Compound; Space group; Theory; Cohesive energy by diffusion Monte Carlo [eV per atom]
ordered MgSe0.5S0.5; R-3m; diffusion Monte Carlo on cohesion (with LDA's fixed nodes); 3.69